Calculations on TbAuGa in P6_3/mmc with DFT (r2SCAN) (remark: 4f moments left out) yield a magnetic moment of 0.00 μB per atom.
With DFT (PBE), we obtain for Na2CO3 in P-1 a crystal density of 2.42 g/cm^3, a formation energy ΔEcp relative to the most competing phases of -227 meV atom⁻¹ and an atomization energy per atom of 4.97 eV per atom. In experiments on Na2CO3 (C2/m), the density is 2.533 g/cm³ and the cohesive energy is 2809.5 kJ/mol, or 4.8531 eV per atom (enthalpy of atomisation at 298.15 K).
Calculations on RbLi(NO3)2 in P1 with DFT (r2SCAN) yield a magnetic moment of 0.00 μB per atom.
Calculations on Ho2PoS2 in Immm with r2SCAN+rVV10 (remark: 4f moments left out) yield a magnetic moment of 0.00 μB per atom.
Calculations on KSnAs in P6_3mc with DD-RSH-CAM with spin-orbit coupling yield a calculated difference between the lowest direct and fundamental band gaps (E_dir − Eg) in DD-RSH-CAM of 0.03 eV.
With DFT (r2SCAN), we obtain for orthorhombic CoTe2 in Pnnm a largest atom-resolved magnetic moment of 1.17 μB, a net magnetization of 0.17 T, a magnitude of the spin polarization at the Fermi level of 100 % and an energy of the lowest non-ferromagnetic order relative to the ferromagnetic state of 86 meV per magnetic atom.
Calculations on manganous bromide in C2/m with r2SCAN+U yield a crystal density of 4.29 g/cm^3 and a formation energy ΔEcp relative to the most competing phases of 18 meV atom⁻¹. When MnBr2 (CdI2 type, P-3m1) is measured, the density is 4.385 g/cm³ (298 K, pycnometry in toluene).
With r2SCAN+rVV10, we obtain for Y2CuTe3I in P3m1 an E_form of -1.27 eV per atom.
Calculations on scandium oxide hydroxide in Cmc2_1 with hybrid DFT (HSE06) yield a calculated minimum direct energy gap of 6.32 eV.
With DFT (r2SCAN), we obtain for Ta4MnFe3 in P4/mmm an average volume per atom of 14.3 Å3/atom.
With DFT (r2SCAN), we obtain for yttrium oxide carbodiimide in P-3m1 a crystal density of 4.26 g/cm^3, a formation energy ΔEcp relative to the most competing phases of -66 meV atom⁻¹ and an atomization energy per atom of 6.84 eV per atom.
Calculations on RbMnFeS3 in C222_1 with DFT (r2SCAN) yield an E_form of -1.05 eV per atom.
With r2SCAN+rVV10, we obtain for Ba2Si5Se12 in P1 a magnetic moment of 0.00 μB per atom.
Calculations on K2Pb(SO4)2 in R-3m with hybrid DFT (HSE06) yield a calculated minimum direct energy gap of 6.19 eV, a crystal density of 4.24 g/cm^3 and a formation energy ΔEcp relative to the most competing phases of -10 meV atom⁻¹. When it is measured, the density is 4.352 g/cm³ (trigonal, calculated from lattice parameters, X-ray).
Calculations on CdNpF6 in Fm-3m with DFT (r2SCAN) yield an E_form of -3.38 eV per atom.
Calculations on YMgB8 in Cmmm with DFT (r2SCAN) yield a magnetic moment of 0.00 μB per atom.